Crystal	Symmetry	System	Method	Remark	Result
C20H14MnS10	P-1	-	PBEsol+DMFT	-	largest lasting moment of a d shell in the paramagnet 4.056 μB; largest instantaneous moment of a d shell 4.159 μB
InTi4NiSe8	F-43m	-	PBEsol+DMFT	-	largest lasting moment of a d shell in the paramagnet 0.387 μB; largest instantaneous moment of a d shell 1.573 μB; mass enhancement of the quasiparticles 1.465
MnAl	Pm-3m	-	PBEsol+DMFT	-	largest lasting moment of a d shell in the paramagnet 1.962 μB; largest instantaneous moment of a d shell 2.567 μB; mass enhancement of the quasiparticles 4.309
Co2AuCuN (cobalt gold copper nitride)	P4/mmm	-	PBEsol+DMFT	not the ground state	largest lasting moment of a d shell in the paramagnet 0.898 μB; largest instantaneous moment of a d shell 1.586 μB; mass enhancement of the quasiparticles 3.256
V3ZnN2	P63/mmc	-	PBEsol+DMFT	-	largest lasting moment of a d shell in the paramagnet 0.325 μB; largest instantaneous moment of a d shell 1.859 μB; mass enhancement of the quasiparticles 1.382
CaCu3O4 (calcium copper oxide)	Cmmm	under uniaxial strain of -1.5% in the [010] direction	PBEsol+DMFT	-	largest lasting moment of a d shell in the paramagnet 0.466 μB; largest instantaneous moment of a d shell 0.910 μB; mass enhancement of the quasiparticles 3.583
Ba3Ni2O6 (barium nickel oxide)	I4/mmm	biaxial ε_∥ = -0.8%, (100) plane	PBEsol+DMFT	-	largest lasting moment of a d shell in the paramagnet 0.924 μB; largest instantaneous moment of a d shell 1.475 μB; mass enhancement of the quasiparticles 2.758
TiAl3N4 (titanium aluminum nitride)	Pm-3m	in the Al3InN4 lattice	PBEsol+DMFT	-	largest lasting moment of a d shell in the paramagnet 0.246 μB; largest instantaneous moment of a d shell 1.438 μB; mass enhancement of the quasiparticles 1.435
Ba3FeTa2O9 (barium iron tantalum oxide)	P-3m1	biaxial ε_∥ = +3%, (0001) plane	PBEsol+DMFT	-	largest lasting moment of a d shell in the paramagnet 3.860 μB; largest instantaneous moment of a d shell 3.882 μB
BaRuO4 (barium ruthenium oxide)	I41/a	in the CaRuO4 lattice	PBEsol+DMFT	-	largest lasting moment of a d shell in the paramagnet 1.223 μB; largest instantaneous moment of a d shell 1.924 μB
KMn2Cl7 (potassium manganese chloride)	Cmmm	-	PBEsol+DMFT	not the ground state	largest lasting moment of a d shell in the paramagnet 4.077 μB; largest instantaneous moment of a d shell 4.171 μB
LaNiO6Br	P312	-	PBEsol+DMFT	not the ground state	largest lasting moment of a d shell in the paramagnet 1.847 μB; largest instantaneous moment of a d shell 1.898 μB